Relaxed structures from a DFT study of interstitial H near the interface of Al2O3 on Si(001)

They can include metastable forms and reference structures, such as a clean host or a free molecule. Learned potentials proposed many of the starting structures, and made any amorphous part.

A periodic cell (Al54H5O93Si104, net moment 1 μB), relaxed in HSE06:
256
Lattice="10.8885 0 0 0 10.8885 0 0.0498 0.3116 31.9149" pbc="T T T"
O 1.442 4.234 0.066
O 4.025 7.081 0.12
Si 0.23 5.284 0.543
Si 5.102 5.915 0.536
Si 5.999 10.419 0.509
Si 8.364 2.572 0.554
Si 10.69 0.442 0.687
Si 2.552 3.178 0.714
Si 3.031 8.241 0.717
Si 7.73 8.758 0.656
Si 6.867 1.326 1.846
Si 1.38 6.949 1.815
Si 6.799 6.964 1.844
Si 9.559 4.152 1.885
Si 9.493 9.691 1.887
Si 1.423 1.542 1.973
Si 4.108 4.33 1.983
Si 4.303 9.663 2.002
Si 2.84 0.143 3.235
Si 5.517 2.828 3.151
Si 8.2 5.58 3.164
Si 0.034 8.306 3.173
Si 8.21 0.128 3.348
Si 10.891 2.846 3.33
Si 2.711 5.648 3.31
Si 5.539 8.256 3.371
Si 6.859 4.202 4.543
Si 1.421 9.659 4.55
Si 4.16 1.524 4.592
Si 1.388 4.234 4.638
Si 9.561 6.945 4.555
Si 9.568 1.487 4.685
Si 4.11 6.944 4.672
Si 6.887 9.626 4.694
Si 5.497 5.546 5.943
Si 0.078 0.112 5.959
Si 5.5 0.141 5.971
Si 2.776 2.861 5.955
Si 8.198 2.877 5.976
Si 0.028 5.601 5.96
Si 2.755 8.323 5.975
Si 8.251 8.27 6.002
Si 1.424 1.484 7.32
Si 6.859 1.494 7.337
Si 4.141 4.206 7.311
Si 9.574 4.23 7.327
Si 1.409 6.945 7.326
Si 6.858 6.907 7.322
Si 9.617 9.648 7.328
Si 4.13 9.669 7.325
Si 2.778 0.127 8.684
Si 8.25 0.127 8.674
Si 0.049 2.848 8.672
Si 5.486 2.854 8.673
Si 2.787 5.568 8.663
Si 8.223 5.573 8.693
Si 0.07 8.304 8.69
Si 5.497 8.289 8.669
Si 4.131 1.493 10.024
Si 1.422 4.208 10.023
Si 6.865 4.193 10.024
Si 4.152 6.911 10.038
Si 9.588 6.958 10.03
Si 6.882 9.649 10.02
Si 9.591 1.487 10.066
Si 1.427 9.652 10.052
Si 5.537 0.163 11.343
Si 0.077 0.12 11.425
Si 2.764 2.828 11.386
Si 8.191 2.84 11.41
Si 0.062 5.591 11.356
Si 5.55 5.561 11.39
Si 2.776 8.263 11.383
Si 8.233 8.296 11.407
Si 4.207 9.642 12.627
Si 4.188 4.156 12.689
Si 9.56 4.258 12.688
Si 1.428 1.485 12.804
Si 6.84 1.482 12.809
Si 1.405 6.91 12.761
Si 6.932 6.892 12.781
Si 9.576 9.666 12.781
Si 10.847 2.904 14.05
Si 2.847 5.505 13.997
Si 5.567 8.345 14.003
Si 2.871 10.918 14.034
Si 10.894 8.26 14.129
Si 8.212 0.141 14.173
Si 5.465 2.847 14.182
Si 8.29 5.54 14.203
Si 4.182 6.965 15.24
Si 1.44 4.179 15.335
Si 1.441 9.643 15.354
Si 4.083 1.417 15.512
Si 9.482 1.626 15.514
Si 6.886 9.607 15.472
Si 6.856 4.195 15.556
Si 9.601 6.943 15.644
Si 0.453 0.579 16.387
Si 2.125 2.267 16.537
Si 5.722 5.928 16.645
Si 2.698 8.124 16.599
Si 0.524 5.807 16.72
Si 7.983 8.139 16.987
Si 7.988 2.734 17.088
O 1.592 7 17.112
O 6.858 6.965 17.271
O 6.915 1.452 17.589
Si 5.214 1.556 17.559
H 0.149 0.289 17.818
H 4.933 2.987 17.825
H 4.956 5.388 17.782
O 3.586 8.682 17.803
O 2.165 2.331 18.211
O 0.434 5.06 18.172
O 8.544 8.804 18.336
O 8.383 3.363 18.499
O 5.063 0.682 18.945
Al 1.579 0.88 19.293
Al 0.98 3.665 19.261
O 1.496 10.056 19.296
Al 7.006 0.884 19.468
Al 3.704 8.294 19.468
O 8.767 0.612 19.643
O 0.308 2.073 19.69
O 2.419 4.671 19.668
Al 1.119 6.084 19.738
O 5.39 7.613 19.689
O 5.332 4.75 19.858
O 7.905 5.6 19.896
Al 8.645 9.615 19.912
O 2.222 7.497 20.015
Al 6.242 6.151 20.109
O 10.671 7.258 20.08
Al 7.728 3.774 20.181
O 6.891 10.135 20.233
O 6.646 2.339 20.356
Al 0.845 8.811 20.364
Al 4.329 0.3 20.54
O 0.122 4.763 20.515
O 2.768 1.093 20.607
Al 3.849 4.454 20.624
Al 9.826 1.581 20.667
Al 9.152 6.584 20.73
O 4.25 9.47 20.683
O 10.162 9.659 20.815
Al 5.973 8.784 20.954
O 8.104 8.097 21.077
O 9.114 3.123 21.23
O 4.102 3.04 21.661
O 6.148 6.594 21.851
O 5.27 0.758 21.954
O 3.425 5.542 22.049
O 10.598 0.934 22.093
Al 2.661 2.049 22.079
Al 5.859 2.532 22.089
O 6.948 4.064 22.089
O 1.365 9.238 22.139
Al 10.518 4.388 22.166
O 1.45 3.324 22.262
O 9.106 5.67 22.278
Al 10.617 10.035 22.532
O 6.195 9.169 22.72
Al 4.688 6.485 22.797
Al 8.195 8.437 22.868
Al 6.674 10.96 22.946
O 7.385 1.688 22.96
Al 8.342 3.142 23.011
Al 2.176 4.737 23.012
Al 7.242 5.58 23.12
O 0.722 5.675 23.061
O 9.986 8.331 23.206
O 3.983 7.973 23.291
O 8.332 10.207 23.261
O 2.076 1.063 23.394
Al 2.427 8.78 23.421
O 10.083 3.155 23.527
Al 0.304 1.716 23.666
O 5.297 2.749 23.987
O 5.482 5.577 24.042
Al 10.89 7.02 23.972
O 7.651 7.168 23.973
O 7.959 4.363 24.342
Al 4.977 9.211 24.275
O 10.689 10.843 24.288
O 2.961 4.108 24.436
O 5.76 10.842 24.534
O 1.463 7.877 24.605
O 3.222 9.862 24.621
Al 4.729 4.207 24.724
Al 9.079 10.468 24.859
Al 2.183 0.472 25.117
Al 5.096 1.442 25.105
O 1.015 2.024 25.432
O 10.263 6.165 25.38
Al 8.873 5.083 25.614
O 3.466 1.602 25.717
Al 7.376 7.687 25.655
O 5.691 8.313 25.656
O 8.534 9.04 25.728
Al 2.309 3.161 25.89
O 8.524 0.593 26.212
Al 1.961 8.413 26.252
O 1.469 10.206 26.443
O 4.469 4.341 26.499
O 7.722 6.119 26.46
O 5.876 2.025 26.59
O 1.846 4.914 26.579
O 9.865 4.24 26.837
O 3.45 7.445 26.776
Al 0.273 5.735 26.94
Al 3.39 5.708 27.088
Al 7.346 1.372 27.212
O 0.774 7.51 27.22
Al 5.184 8.123 27.433
Al 8.215 9.76 27.383
Al 4.717 2.865 27.696
O 7.23 8.297 27.702
Al 0.415 10.873 27.735
O 2.739 2.898 27.761
O 9.939 9.734 27.95
Al 9.673 2.987 28.013
O 7.964 2.653 28.194
Al 7.608 6.597 28.185
O 7.046 10.891 28.25
O 10.609 1.522 28.35
O 5.639 6.543 28.262
O 4.676 9.431 28.397
Al 10.618 8.145 28.508
O 9.418 6.9 28.568
O 0.508 5.227 28.701
O 4.423 1.356 28.798
Al 1.902 4.199 28.884
O 3.313 5.283 28.865
O 1.792 10.949 28.937
Al 2.697 1.549 28.97
O 5.599 3.779 28.966
Al 5.445 10.753 29.145
O 7.954 5.226 29.299
Al 5.001 5.402 29.425
Al 7.281 3.641 29.545
Al 9.805 5.412 29.637
O 9.901 3.516 29.699
O 1.639 2.7 29.904
O 0.544 8.604 29.898
Al 10.847 2.075 30.188
Al 1.399 9.95 30.383
O 5.699 10.91 30.86
O 0.402 0.44 31.044
O 5.527 5.561 31.037
O 7.534 3.164 31.166
O 10.291 6.005 31.186
H 8.201 8.694 31.189
H 3.404 2.86 31.545
O 2.613 9.6 31.505
O 9.781 1.981 31.89

A periodic cell (Al54H5O93Si104, charge -1), relaxed in HSE06:
256
Lattice="10.8885 0 0 0 10.8885 0 0.0498 0.3116 31.9149" pbc="T T T"
O 1.434 4.223 0.079
O 4.027 7.078 0.121
Si 5.105 5.914 0.539
Si 6.004 10.415 0.512
Si 8.369 2.573 0.556
Si 0.228 5.282 0.55
Si 10.697 0.448 0.684
Si 2.55 3.173 0.72
Si 3.034 8.237 0.724
Si 7.734 8.754 0.661
Si 6.873 1.323 1.847
Si 1.383 6.944 1.822
Si 6.802 6.961 1.85
Si 9.559 4.151 1.893
Si 9.502 9.691 1.885
Si 1.426 1.538 1.982
Si 4.112 4.324 1.983
Si 4.308 9.66 2.006
Si 2.844 0.138 3.242
Si 5.522 2.824 3.156
Si 8.201 5.577 3.173
Si 0.038 8.304 3.179
Si 8.216 0.124 3.35
Si 0.005 2.844 3.337
Si 2.717 5.642 3.315
Si 5.543 8.252 3.378
Si 4.165 1.519 4.599
Si 1.393 4.23 4.645
Si 6.862 4.197 4.552
Si 9.565 6.942 4.563
Si 1.426 9.654 4.558
Si 9.572 1.482 4.692
Si 4.114 6.938 4.679
Si 6.894 9.622 4.7
Si 0.082 0.106 5.968
Si 5.505 0.135 5.978
Si 2.78 2.855 5.964
Si 8.202 2.87 5.985
Si 5.501 5.54 5.953
Si 0.032 5.596 5.969
Si 2.76 8.316 5.984
Si 8.256 8.265 6.012
Si 1.429 1.477 7.331
Si 6.864 1.487 7.347
Si 4.147 4.198 7.322
Si 9.578 4.223 7.337
Si 1.414 6.939 7.337
Si 6.864 6.9 7.334
Si 9.623 9.642 7.34
Si 4.137 9.661 7.334
Si 2.783 0.118 8.695
Si 8.254 0.119 8.687
Si 0.053 2.839 8.684
Si 5.491 2.845 8.685
Si 2.793 5.562 8.674
Si 8.227 5.563 8.706
Si 0.077 8.298 8.704
Si 5.504 8.283 8.682
Si 4.137 1.484 10.038
Si 1.427 4.201 10.032
Si 6.869 4.181 10.039
Si 9.59 6.953 10.041
Si 6.887 9.642 10.037
Si 9.595 1.478 10.08
Si 4.158 6.903 10.052
Si 1.434 9.646 10.069
Si 5.54 0.154 11.363
Si 2.768 2.821 11.397
Si 8.189 2.822 11.427
Si 0.066 5.583 11.364
Si 5.56 5.556 11.406
Si 2.789 8.26 11.401
Si 8.241 8.288 11.425
Si 0.075 10.994 11.443
Si 4.199 4.143 12.7
Si 9.564 4.246 12.693
Si 4.238 9.612 12.656
Si 6.863 1.447 12.84
Si 1.434 1.472 12.812
Si 1.413 6.901 12.77
Si 6.929 6.895 12.803
Si 9.569 9.666 12.81
Si 2.853 5.496 14.006
Si 2.891 10.91 14.036
Si 10.84 2.884 14.052
Si 10.895 8.246 14.135
Si 5.639 8.379 14.06
Si 5.479 2.828 14.188
Si 8.307 5.547 14.207
Si 8.152 10.938 14.235
Si 4.191 6.981 15.219
Si 1.413 4.191 15.334
Si 1.442 9.645 15.346
Si 4.08 1.414 15.524
Si 9.455 1.599 15.496
Si 6.859 4.208 15.548
Si 6.662 9.784 15.647
Si 9.577 6.973 15.673
Si 0.45 0.589 16.368
Si 2.116 2.278 16.509
Si 5.722 5.948 16.634
Si 2.697 8.12 16.586
Si 0.502 5.821 16.721
Si 7.918 8.219 16.939
Si 7.995 2.753 17.075
O 1.594 6.996 17.113
O 6.85 6.98 17.27
Si 5.215 1.564 17.539
O 6.916 1.493 17.599
H 0.173 0.3 17.809
H 4.96 5.396 17.771
O 3.567 8.681 17.804
H 4.933 2.986 17.866
O 2.157 2.335 18.195
O 0.435 5.065 18.184
O 8.515 8.815 18.329
O 8.388 3.379 18.495
O 5.084 0.676 18.931
Al 1.024 3.645 19.22
Al 1.572 0.869 19.264
O 1.49 10.044 19.303
Al 7 0.895 19.44
Al 3.691 8.296 19.461
O 8.765 0.625 19.628
O 2.459 4.663 19.63
O 0.315 2.073 19.678
Al 1.129 6.063 19.73
O 5.38 7.618 19.683
O 5.368 4.733 19.868
O 7.904 5.614 19.887
Al 8.638 9.639 19.884
O 2.219 7.486 20.022
Al 6.242 6.164 20.08
O 10.67 7.231 20.088
Al 7.705 3.786 20.153
O 6.889 10.162 20.26
O 6.648 2.336 20.362
Al 0.836 8.794 20.356
Al 4.343 0.291 20.508
O 0.216 4.712 20.548
O 2.782 1.089 20.57
Al 9.821 1.608 20.639
Al 3.868 4.443 20.602
Al 9.12 6.627 20.712
O 4.249 9.467 20.681
O 10.149 9.645 20.809
Al 5.978 8.787 20.945
O 8.076 8.112 21.074
O 9.1 3.148 21.213
O 4.105 3.038 21.652
O 6.135 6.59 21.837
O 5.241 0.762 21.956
O 3.407 5.513 22.041
O 10.597 0.946 22.063
Al 2.716 1.986 22.075
Al 5.857 2.531 22.075
O 6.938 4.067 22.096
Al 10.457 4.415 22.148
O 1.358 9.227 22.129
O 9.094 5.699 22.256
O 1.46 3.204 22.381
Al 10.624 10.05 22.514
O 6.188 9.165 22.72
Al 4.668 6.477 22.771
Al 8.19 8.452 22.863
Al 6.658 10.956 22.933
O 7.365 1.688 22.96
Al 8.32 3.142 23.004
Al 2.161 4.694 23.007
O 0.709 5.641 23.061
Al 7.226 5.591 23.109
O 9.98 8.332 23.197
O 3.975 7.973 23.27
O 8.322 10.217 23.266
O 2.124 0.966 23.362
Al 2.416 8.77 23.411
O 10.057 3.176 23.502
Al 0.367 1.79 23.572
Al 10.882 7.011 23.949
O 5.284 2.755 23.988
O 5.474 5.594 24.032
O 7.65 7.176 23.965
O 7.948 4.375 24.338
Al 4.971 9.194 24.271
O 10.713 10.851 24.259
O 2.969 4.145 24.456
O 5.728 10.837 24.52
O 1.455 7.854 24.586
Al 4.738 4.221 24.721
O 3.193 9.791 24.689
Al 9.105 10.48 24.845
Al 2.148 0.459 25.097
Al 5.079 1.44 25.096
O 1.028 2.053 25.357
O 10.264 6.167 25.372
Al 8.875 5.086 25.606
Al 7.389 7.697 25.646
O 3.449 1.583 25.699
O 5.701 8.313 25.653
O 8.55 9.05 25.721
Al 2.323 3.152 25.87
O 8.53 0.597 26.204
Al 1.984 8.439 26.21
O 1.443 10.223 26.443
O 4.493 4.353 26.499
O 7.731 6.129 26.456
O 5.869 2.019 26.582
O 1.852 4.901 26.618
O 9.868 4.245 26.83
O 3.461 7.449 26.765
Al 0.276 5.755 26.931
Al 3.408 5.716 27.079
Al 7.347 1.377 27.2
O 0.79 7.528 27.197
Al 5.192 8.13 27.426
Al 8.223 9.771 27.371
O 2.763 2.89 27.737
Al 4.731 2.874 27.695
O 7.237 8.309 27.695
Al 0.414 10.877 27.749
Al 9.672 2.995 28.007
O 9.937 9.742 27.957
O 7.963 2.661 28.184
Al 7.616 6.61 28.179
O 7.052 10.9 28.244
O 10.613 1.533 28.343
O 5.65 6.554 28.263
O 4.685 9.438 28.392
Al 10.634 8.153 28.49
O 9.427 6.915 28.562
O 0.505 5.25 28.697
O 4.436 1.365 28.805
Al 1.904 4.215 28.818
O 3.325 5.288 28.853
O 1.803 10.962 28.938
Al 2.708 1.561 28.964
O 5.612 3.788 28.965
Al 5.455 10.759 29.144
O 7.962 5.239 29.296
Al 5.008 5.41 29.422
Al 7.294 3.651 29.543
Al 9.812 5.426 29.635
O 9.901 3.526 29.691
O 1.642 2.726 29.869
O 0.56 8.618 29.88
Al 10.859 2.094 30.183
Al 1.411 9.96 30.383
O 5.708 10.905 30.859
O 0.417 0.456 31.039
O 5.532 5.566 31.036
O 7.543 3.171 31.163
O 10.296 6.008 31.189
H 8.201 8.69 31.192
H 3.389 2.849 31.543
O 2.614 9.598 31.511
O 9.789 1.988 31.884

A periodic cell (Al54H5O93Si104, charge -1), relaxed in HSE06:
256
Lattice="10.8885 0 0 0 10.8885 0 0.0498 0.3116 31.9149" pbc="T T T"
O 1.421 4.244 0.087
O 4.022 7.111 0.125
Si 0.215 5.302 0.542
Si 5.096 5.94 0.531
Si 5.999 10.438 0.512
Si 8.37 2.591 0.555
Si 10.694 0.469 0.685
Si 2.543 3.201 0.72
Si 3.025 8.267 0.726
Si 7.733 8.785 0.671
Si 6.862 1.356 1.846
Si 1.368 6.976 1.815
Si 9.546 4.184 1.891
Si 6.79 6.994 1.852
Si 9.493 9.728 1.898
Si 1.418 1.57 1.984
Si 4.1 4.361 1.984
Si 4.297 9.696 2.006
Si 2.839 0.18 3.246
Si 5.515 2.865 3.155
Si 8.193 5.617 3.173
Si 0.033 8.342 3.181
Si 10.885 2.884 3.336
Si 2.705 5.685 3.312
Si 8.204 0.167 3.356
Si 5.534 8.295 3.38
Si 4.154 1.571 4.602
Si 6.849 4.246 4.552
Si 1.378 4.28 4.645
Si 9.552 6.99 4.565
Si 1.415 9.703 4.56
Si 9.557 1.533 4.694
Si 4.098 6.989 4.678
Si 6.876 9.674 4.708
Si 0.071 0.163 5.967
Si 5.491 0.195 5.99
Si 2.769 2.914 5.965
Si 8.191 2.928 5.987
Si 5.488 5.596 5.951
Si 0.021 5.652 5.973
Si 8.245 8.32 6.014
Si 2.749 8.372 5.987
Si 1.413 1.543 7.329
Si 4.128 4.267 7.324
Si 9.56 4.287 7.34
Si 1.397 7.006 7.342
Si 6.845 6.962 7.333
Si 4.115 9.725 7.344
Si 9.607 9.707 7.34
Si 6.849 1.558 7.356
Si 2.759 0.191 8.701
Si 8.242 0.189 8.687
Si 0.039 2.91 8.684
Si 5.477 2.926 8.692
Si 2.781 5.638 8.68
Si 8.211 5.634 8.708
Si 0.061 8.371 8.708
Si 5.49 8.351 8.684
Si 4.123 1.557 10.033
Si 1.409 4.28 10.03
Si 9.571 7.028 10.042
Si 6.875 9.712 10.036
Si 9.577 1.554 10.081
Si 6.845 4.275 10.055
Si 4.139 6.991 10.063
Si 1.4 9.732 10.082
Si 5.529 0.226 11.356
Si 2.755 2.9 11.383
Si 8.174 2.906 11.421
Si 0.051 5.67 11.363
Si 5.541 5.66 11.431
Si 2.771 8.359 11.408
Si 8.227 8.368 11.433
Si 0.043 0.196 11.469
Si 4.17 4.232 12.691
Si 9.535 4.341 12.681
Si 4.193 9.743 12.672
Si 6.833 1.537 12.824
Si 1.415 1.576 12.808
Si 1.387 7.01 12.764
Si 6.915 7.011 12.841
Si 9.538 9.734 12.842
Si 10.839 3.004 14.026
Si 2.819 5.594 13.975
Si 2.878 0.174 14.063
Si 5.544 8.467 14.086
Si 8.161 0.2 14.248
Si 5.454 2.909 14.166
Si 8.286 5.62 14.214
Si 10.907 8.354 14.173
Si 4.164 7.019 15.243
Si 1.436 4.266 15.302
Si 1.477 9.755 15.38
Si 9.523 1.692 15.484
Si 6.851 4.238 15.53
Si 4.104 1.54 15.575
Si 9.614 6.994 15.663
Si 6.785 9.734 15.69
Si 0.51 0.699 16.409
Si 2.173 2.406 16.546
Si 5.7 5.945 16.631
Si 2.703 8.194 16.611
Si 0.538 5.866 16.741
Si 7.996 2.746 17.013
Si 7.985 8.14 16.997
Si 5.622 0.483 17.067
O 1.576 7.093 17.081
O 6.853 6.963 17.254
O 7.009 1.412 17.474
H 2.643 0.529 17.717
H 0.093 0.316 17.784
H 4.931 5.394 17.762
O 3.624 8.662 17.832
O 2.21 2.888 18.075
O 0.46 5.16 18.209
O 8.529 8.763 18.376
O 8.368 3.324 18.453
O 5.299 0.363 18.714
Al 1.73 0.683 19.092
Al 1.056 3.645 19.196
Al 7.075 0.87 19.383
O 1.4 9.908 19.352
Al 3.695 8.229 19.494
O 8.833 0.573 19.567
O 0.476 1.971 19.577
O 5.41 7.552 19.686
O 2.408 4.705 19.809
O 5.337 4.682 19.825
Al 1.115 6.024 19.808
O 7.901 5.54 19.872
Al 8.666 9.605 19.924
Al 7.731 3.704 20.132
Al 6.238 6.082 20.099
O 2.224 7.434 20.067
O 10.661 7.176 20.172
O 6.62 2.28 20.288
O 6.958 10.153 20.334
Al 4.466 0.214 20.356
O 2.915 1.029 20.424
Al 0.814 8.712 20.426
Al 9.957 1.538 20.548
O 0.121 4.635 20.505
Al 3.875 4.407 20.633
Al 9.106 6.544 20.721
O 4.302 9.412 20.664
Al 6.03 8.725 20.938
O 10.123 9.575 20.879
O 8.06 8.034 21.075
O 9.114 3.023 21.157
O 4.118 2.981 21.642
O 6.151 6.495 21.847
O 5.263 0.702 21.876
O 10.664 0.896 22.021
Al 2.753 1.866 21.974
Al 5.862 2.462 22.039
O 6.962 3.988 22.06
Al 10.457 4.355 22.131
O 3.456 5.452 22.102
O 1.359 9.161 22.165
O 9.083 5.614 22.257
O 1.499 3.107 22.358
Al 10.639 10.014 22.538
O 6.211 9.092 22.717
Al 4.703 6.427 22.808
O 7.366 1.62 22.923
Al 8.217 8.391 22.864
Al 6.672 10.888 22.871
Al 8.341 3.055 22.962
Al 2.185 4.604 22.994
O 0.728 5.564 23.025
Al 7.249 5.512 23.104
O 9.995 8.262 23.217
O 2.173 0.881 23.311
O 4.003 7.928 23.27
O 8.34 10.161 23.257
Al 2.437 8.703 23.419
Al 0.427 1.761 23.506
O 10.076 3.115 23.457
Al 10.916 6.942 23.934
O 5.301 2.707 23.97
O 7.67 7.109 23.958
O 5.514 5.54 24.061
O 10.723 10.811 24.247
O 7.972 4.293 24.323
Al 4.993 9.147 24.261
O 2.979 4.103 24.47
O 5.729 10.792 24.47
O 1.486 7.769 24.586
Al 4.754 4.165 24.714
O 3.197 9.716 24.716
Al 9.115 10.438 24.835
Al 2.162 0.406 25.06
Al 5.094 1.39 25.069
O 1.056 2.006 25.302
O 10.291 6.104 25.355
Al 8.889 5.033 25.584
Al 7.406 7.648 25.628
O 5.723 8.275 25.647
O 3.464 1.523 25.674
O 8.561 9.006 25.717
Al 2.346 3.085 25.852
O 8.54 0.553 26.198
Al 2.012 8.408 26.193
O 7.755 6.085 26.444
O 1.447 10.191 26.43
O 4.518 4.306 26.495
O 5.876 1.966 26.569
O 1.867 4.846 26.654
O 9.879 4.204 26.819
O 3.483 7.409 26.759
Al 0.287 5.726 26.924
Al 3.441 5.677 27.067
Al 7.356 1.334 27.189
O 0.809 7.499 27.189
Al 5.211 8.094 27.421
Al 8.234 9.729 27.363
O 2.783 2.833 27.709
Al 4.751 2.834 27.687
O 7.246 8.271 27.696
Al 0.42 10.848 27.728
Al 9.672 2.961 27.993
O 9.949 9.711 27.952
O 7.966 2.622 28.174
O 5.662 6.509 28.247
Al 7.629 6.574 28.163
O 7.064 10.862 28.241
O 10.624 1.508 28.326
O 4.702 9.396 28.398
O 9.438 6.888 28.548
Al 10.651 8.124 28.483
Al 1.913 4.189 28.745
O 0.507 5.226 28.693
O 4.448 1.329 28.802
O 3.342 5.246 28.839
O 1.799 10.939 28.934
Al 2.719 1.53 28.952
O 5.622 3.752 28.969
Al 5.467 10.726 29.138
O 7.97 5.21 29.285
Al 5.018 5.376 29.416
Al 7.309 3.62 29.53
Al 9.819 5.403 29.621
O 9.898 3.498 29.678
O 1.655 2.714 29.841
O 0.559 8.595 29.886
Al 10.877 2.083 30.16
Al 1.394 9.952 30.379
O 5.714 10.9 30.857
O 0.406 0.457 31.04
O 5.517 5.582 31.035
O 7.542 3.172 31.162
O 10.279 6.002 31.177
H 8.206 8.722 31.205
H 3.38 2.877 31.545
O 2.602 9.625 31.514
O 9.79 2.007 31.895
